Calculated properties

## hydroxylated α-Al$_{2}$O$_{3}$(0001) slab carrying 15.3 bridging OH groups per square nanometre, reaction O-H* + TiF4 → O-TiF3* + HF (first ligand exchange), lateral cell size 1.37 nm²
r2SCAN+rVV10 results
remark: charges from the smooth valence density
QTAIM charge on the reacting H atom at the transition state: 0.69 e
QTAIM charge on the reacting Ti atom at the transition state: 2.43 e
QTAIM charge on the reacting F atom at the transition state: -0.76 e